First-principles data

compound & symmetry & theory & ΔE$_f$ [eV per atom] \\
\hline
Ni$_5$Sr$_2$Si$_3$ & P$\bar{3}$m1 & r²SCAN & -0.5 \\
GaLi$_6$As$_3$ & R$\bar{3}$c & r2SCAN+D4 & -0.7 \\
TaZrLi$_5$O$_7$ & C2/m & HSE & -2.7 \\
La$_6$Ge$_2$I$_7$ & C2/m & r2SCAN+rVV10 & -1.5 \\
SnAgLiNa & F$\bar{4}$3m & r²SCAN & -0.3 \\
BHS$_2$ & Cc & r²SCAN & -0.3 \\
Na$_5$SbS$_4$Cl$_2$ & Amm2 & r2SCAN+rVV10 & -1.3 \\
MgPbSe$_2$ & Pmmn & rev-vdW-DF2 & -0.9 \\